DFT-HSE06 gives one N atom replacing one O atom in amorphous In-Ga-Zn oxide (In:Ga:Zn atomic ratio 3:1:1) (at an O site with original In–O bond lengths of 2.12, 2.24, 2.34 and 2.37 Å) (remark: a learned potential made the glass; not checked against measurements, and a related check on crystals missed; a single hole may be bound too weakly; one site in one model; includes a lasting rearrangement of the glass) an effective Hubbard correlation energy U of the defect of -0.77 eV. DFT-HSE06 predicts that Si_db (back-bonded to two Si and one Ge) in the vicinity of the interface of a nitrided SiO2 film on Si0.75Ge0.25(110) pseudomorphic to Si (Si0.75Ge0.25 side of interface 2, d = 1.0 Å) (remark: one site in one model; this method failed its lab check on Si and SiC) has a spacing of the (q/q−1) and (q+1/q) charge transition levels, U_eff = ε(q/q−1) − ε(q+1/q), at q = 0 of 0.77 eV.